Computed values

Compound, Space group, Functional, Result
tetragonal Ca3Ta2O8, #88, DFT-r2SCAN, magnetization M 0.00 μB/atom
monoclinic K2Sb4O11, #12, DFT-r2SCAN, self-trapped hole level depth 2.38 eV; energy gain upon hole self-trapping 1.00 eV; energy level above the VBM of a hole self-trapped on O 2.38 eV
orthorhombic Sc4PSe3, #65, DFT-r2SCAN, E_form -1.85 eV/atom
orthorhombic CaIrB, #64, DFT-r2SCAN, average volume per atom 18.0 Å^3/atom